Within the RPA on a reaction (on r2SCAN's orbitals), HgMg₄S₅ [I4/m] (reaction: release_S) is found to have a reaction energy ΔE for decomposition releasing solid S in the random-phase approximation of -0.26 eV per S atom.
Within the RPA on a reaction (on r2SCAN's orbitals), PdPS [Pbcn] is found to have a reaction energy ΔE for decomposition releasing solid S in the random-phase approximation of 0.47 eV per S atom.
LaPS [Pnma] was studied in the RPA on a reaction (on r2SCAN's orbitals), where its reaction energy ΔE for decomposition releasing solid S in the random-phase approximation equals 2.06 eV per S atom.
Within the RPA on a reaction (on r2SCAN's orbitals), FeAsS [P2₁/c] is found to have a reaction energy ΔE for decomposition releasing solid S in the random-phase approximation of 0.94 eV per S atom.
Within the RPA on a reaction (on r2SCAN's orbitals), Mg₄SiS₆ [Cc] is found to have a reaction energy ΔE for decomposition releasing solid S in the random-phase approximation of 1.05 eV per S atom.
Within the RPA on a reaction (on r2SCAN's orbitals), CuHg2GaS4 [I-42m] is found to have a reaction energy ΔE for decomposition releasing solid S in the random-phase approximation of 0.31 eV per S atom.
RbNaS [P4/nmm] was studied in the RPA on a reaction (on r2SCAN's orbitals), where its reaction energy ΔE for decomposition releasing solid S in the random-phase approximation equals 3.95 eV per S atom.
Within the RPA on a reaction (on r2SCAN's orbitals), ScPS₄ [P1̄] is found to have a reaction energy ΔE for decomposition releasing solid S in the random-phase approximation of 0.39 eV per S atom.
LiSbS [P4/nmm] was studied in the RPA on a reaction (on r2SCAN's orbitals), where its reaction energy ΔE for decomposition releasing solid S in the random-phase approximation equals 0.22 eV per S atom.
Pt₂BaS₃ [P4₁2₁2] was studied in the RPA on a reaction (on r2SCAN's orbitals), where its reaction energy ΔE for decomposition releasing solid S in the random-phase approximation equals 0.86 eV per S atom.